[HLE17] W₂SSe₂Te (P3m1, no. 156): calculated electronic band gap = 0.60 eV